Computed values

## BiTaSe4 in No. 65
PBEsol results
unit-cell edge length a: 9.265 angstrom
lattice constant b: 9.358 angstrom
c: 3.807 angstrom
crystallographic density D_x: 7.101 g/cm³
nearest-neighbor distance averaged over all atoms: 2.598 angstrom

## PbWO5 in No. 31, under 6 GPa
PBEsol results
unit-cell edge length a: 3.751 angstrom
lattice constant b: 3.836 angstrom
c: 14.12 angstrom
crystallographic density D_x: 7.702 g/cm³
nearest-neighbor distance averaged over all atoms: 1.906 angstrom
mean distance between the Pb site and its first-shell neighbors: 2.021 angstrom

## Ge2S3Se in P3m1, at 1 GPa
PBE+D3(BJ) results
unit-cell edge length a: 3.446 angstrom
c: 11.34 angstrom
crystallographic density D_x: 4.563 g/cm³
nearest-neighbor distance averaged over all atoms: 2.441 angstrom
⟨d_NN⟩ (Ge site, 6-fold coordination): 2.450 angstrom

## wurtzite MgO in P63mc, +3% biaxial strain in the (11-20) plane
PBEsol results
unit-cell edge length a: 3.354 angstrom
c: 5.166 angstrom
crystallographic density D_x: 2.740 g/cm³
nearest-neighbor distance averaged over all atoms: 1.990 angstrom
shortest center-to-vertex distance in the Mg coordination polyhedron: 1.990 angstrom
largest Mg–ligand distance in the first coordination shell: 2.009 angstrom
experiment: unstrained MgO (periclase, Fm-3m): density = 3.56 g/cm³ (synthetic)

## TiRuPtAl in P4mm
PBEsol results
unit-cell edge length a: 3.128 angstrom
c: 5.823 angstrom
crystallographic density D_x: 10.81 g/cm³
nearest-neighbor distance averaged over all atoms: 2.625 angstrom

## Pt6GeSi2 in No. 174, under uniaxial strain of -2% in the [0001] direction
r²SCAN results
unit-cell edge length a: 6.585 angstrom
c: 3.545 angstrom
crystallographic density D_x: 16.21 g/cm³
nearest-neighbor distance averaged over all atoms: 2.468 angstrom
shortest center-to-vertex distance in the Ge coordination polyhedron: 2.423 angstrom
largest Ge–ligand distance in the first coordination shell: 2.423 angstrom

## TiNbN2 in No. 123, under uniaxial strain of +1% in the [110] direction
PBE results
unit-cell edge length a: 3.082 angstrom
c: 4.328 angstrom
crystallographic density D_x: 6.816 g/cm³
nearest-neighbor distance averaged over all atoms: 2.164 angstrom
shortest center-to-vertex distance in the Ti coordination polyhedron: 2.164 angstrom
largest Ti–ligand distance in the first coordination shell: 2.192 angstrom

## ordered Mg0.5Zn0.5O in No. 156, under uniaxial strain of +1% in the [0001] direction
PBEsol results
unit-cell edge length a: 3.253 angstrom
c: 15.55 angstrom
crystallographic density D_x: 4.253 g/cm³
nearest-neighbor distance averaged over all atoms: 1.973 angstrom
shortest center-to-vertex distance in the O coordination polyhedron: 1.962 angstrom
largest O–ligand distance in the first coordination shell: 1.992 angstrom

## HfTiCu2Ge2 in I4mm, +2.4% biaxial strain in the (110) plane
PBEsol results
unit-cell edge length a: 3.713 angstrom
c: 13.54 angstrom
crystallographic density D_x: 8.879 g/cm³
nearest-neighbor distance averaged over all atoms: 2.576 angstrom
shortest center-to-vertex distance in the Cu coordination polyhedron: 2.536 angstrom
largest Cu–ligand distance in the first coordination shell: 2.986 angstrom

## Co2PdNi2 in No. 166, under biaxial strain of +1% in the (0001) plane
PBEsol results
unit-cell edge length a: 2.563 angstrom
c: 30.47 angstrom
crystallographic density D_x: 9.819 g/cm³
nearest-neighbor distance averaged over all atoms: 2.452 angstrom
shortest center-to-vertex distance in the Pd coordination polyhedron: 2.563 angstrom
largest Pd–ligand distance in the first coordination shell: 2.623 angstrom

## InAs in P4/mmm
PBEsol results
unit-cell edge length a: 2.855 angstrom
c: 5.679 angstrom
crystallographic density D_x: 6.807 g/cm³
nearest-neighbor distance averaged over all atoms: 2.839 angstrom
shortest In–X distance (X any atom): 2.839 angstrom
experiment: InAs (F-43m): density = 5.68 g/cm³ (300 K)

## ScCdInO4 in No. 74, under uniaxial strain of -3% in the [100] direction
PBE results
unit-cell edge length a: 6.279 angstrom
lattice constant b: 6.556 angstrom
c: 9.399 angstrom
crystallographic density D_x: 5.771 g/cm³
nearest-neighbor distance averaged over all atoms: 2.160 angstrom
shortest center-to-vertex distance in the In coordination polyhedron: 2.193 angstrom